Computed values

Calculations on orthorhombic ordered ZnTe0.75Se0.25 [Amm2] with HSE06 yield a calculated smallest direct gap of 1.846 eV.
Calculations on monoclinic CsKLi2ZrS4 [P2] with HSE06 yield a calculated smallest direct gap of 4.100 eV and a hole mass (harmonic mean over directions) of 1.313 m_e.